Calculations on B1 ZnO with RPBE yield an ω_max(Γ) of the simulation cell of 445.5 cm^-1. With PBEsol, we obtain for the (110) surface plane of HfTiC2 (P4/mmm, no. 123) (4.5 Å film) (remark: doubtful) an average DOS within approximately ±0.2 eV of the Fermi level of 0.102 states/eV per atom. Calculations on CaAl2PbSi (P3m1, no. 156) with PBE yield a cell volume per atom of 24.4 Å³ per atom. Calculations on the (010) surface of AgBi2S3Br (P21/m) (10.0 Å film) with HSE06@PBE yield a computed Eg (direct) of 2.129 eV. When MoTe2 (P63/mmc) is measured, the ionisation energy is 4.9 eV ((0001) face, photoemission). With HSE03, we obtain for a nanosheet of hexagonal MoTe2 (2 layers) an IP of 5.08 eV. With PBE, we obtain for Zr3TaSi2Ge2 (Fmmm, no. 69) an enthalpy of formation of -0.45 eV/atom. Calculations on the neutral N vacancy (V_{N}) (next to 1 In and 5 Sc) in Sc4InN5 (I4/m, no. 87) (30-atom cell) with PBEsol yield an average displacement of first-nearest-neighbor atoms away from the defect site of 0.057 Å and a maximum host-atom displacement of 0.264 Å. Calculations on MnP2GeSe6 (C2, no. 5) with LDA yield a harmonic average of the effective mass of holes over crystal directions of 0.671 m₀ and a largest single-site spin moment (m_max) of 4.232 μB. With PBEsol, we obtain for the (100) surface plane of CuSe2 (Pnnm, no. 58) (7.4 Å film) a surface energy γ of 0.57 J m-2. Calculations on the (001) surface plane of orthorhombic TiNiSi (7.0 Å film) with PBE yield a workfunction of 3.93 eV. Calculations on a (001)-oriented film of PtAl (about 10 Å thick) with PBE yield a unit-cell edge length a of 4.915 Å, a cell length b of 4.915 Å, a ⟨dNN⟩ of 2.559 Å and a geometric thickness (center to center of the outermost atoms) of 8.065 Å. With r2SCAN, we obtain for an In substitutional on Ga (In_{Ga}) in ThGa2 (I4_1/amd, no. 141) (under +1.6% of biaxial strain in the (001) plane, 1 in 20) a substitution energy E_sub of 0.79 eV. When AuSn2 (Pbca) is measured, the formation enthalpy is -10.14 kcal/mol (298.15 K). Calculations on epsilon-AuSn2 with vdW-DF-cx (remark: doubtful: it includes the strain energy of another functional's geometry) yield an enthalpy of formation of -0.11 eV/atom. Experimentally, SiO2 (quartz, P3121) has a band gap of 9.0 eV (approximate). With HSEsol, we obtain for SiO2 (P6_222, no. 180) a computed VBM–CBM gap of 7.35 eV. With PBE+D3(BJ), we obtain for a Mg substitutional on In (Mg_{In}) in In2GaAlO6 (P-6m2, no. 187) (16.7% Mg) (remark: doubtful) a total spin moment per cell of 0.009 μB and a largest single-site spin moment (m_max) of 0.003 μB. Calculations on a nanosheet of BiTeCl (P6_3mc, no. 186) (1 layer) with LDA yield an effective mass of electrons of 0.14 m₀. Calculations on AgPd2AuSn2 (P-3m1, no. 164) with SevenNet-0 (machine-learned potential) (remark: without LO-TO splitting) yield a highest phonon wavenumber at q = 0 (without LO–TO splitting) of 127 cm^-1. Calculations on AgSe3 (Im-3m, no. 229) with MACE-MPA-0 (machine-learned potential) yield a GH of 27.07 GPa, a modulus of elasticity (Hill average) of 70.69 GPa, a single-crystal elastic constant C11 of 128.8 GPa, a single-crystal elastic constant C12 of 26.62 GPa, a single-crystal elastic constant C44 of 17.18 GPa and an ω_max(Γ) of the simulation cell of 137.9 cm^-1. Calculations on the (010) surface plane of HfSiO4 (Cmmm, no. 65) (6.6 Å film) with PBE yield a ⟨dNN⟩ of 1.835 Å, a z_max − z_min of the slab's atomic positions of 5.897 Å and a closest atom–atom distance of 1.734 Å. Calculations on the (11-20) surface plane of WC-type NbN (8.9 Å film) with PBEsol (remark: doubtful: it includes the strain energy of another functional's geometry) yield a surface energy γ of 3.18 J m-2. Calculations on NbTaV2O8 (Pm, no. 6) with PBE yield a cell volume per atom of 11.3 Å³ per atom. Calculations on a sheet of WSSe (R3m) (2 layers) with SCAN (remark: doubtful) yield an IP of 4.43 eV. With PBEsol, we obtain for the (100) surface plane of CoNiCu (C2/m, no. 12) (18.3 Å film) a net spin moment of 0.76 μ_B/atom. Calculations on the (11-20) surface plane of TiSiC2 (P3m1, no. 156) (6.5 Å film) with PBEsol yield an electron affinity (EA) of 3.48 eV. Calculations on Mo2SeTe3 (Pmm2, no. 25) with r2SCAN (remark: doubtful: it includes the strain energy of another functional's geometry) yield an enthalpy of formation of -0.41 eV/atom. Calculations on BeSiCTe (R3m, no. 160) with PBE+D3(BJ) yield an average DOS within approximately ±0.2 eV of the Fermi level of 0.194 states/eV per atom and a mean carrier speed at the Fermi energy of 6.029 10⁵ m/s. Calculations on the (100) surface plane of TiNiSi2 (Pmn2_1, no. 31) (7.6 Å film) with PET-MAD-S 1.6 (machine-learned potential) yield a surface energy γ of 1.62 J m-2. Calculations on Hf3Zr2C5 (R-3m, no. 166) with vdW-DF-cx yield an average DOS within approximately ±0.4 eV of the Fermi level of 0.154 states/eV per atom. Calculations on the (110) surface of CoFe (Pm-3m) (7.9 Å film) with r2SCAN yield an average DOS within approximately ±0.2 eV of the Fermi level of 0.434 states/eV per atom, a spin polarization around the Fermi energy of -39.33 % and a largest single-site spin moment (m_max) of 3.100 μB. Calculations on Ba2SiGeO6 (P21) with r²SCAN0 yield a computed VBM–CBM gap of 6.87 eV. With PBEsol, we obtain for the (100) surface of ε-Ag3Sn (Pmmn) (7.2 Å film) a surface energy γ of 0.80 J m-2. Calculations on a sheet of BiSbSeTe2 with HSE06@PBE (remark: doubtful) yield an IP of 5.05 eV.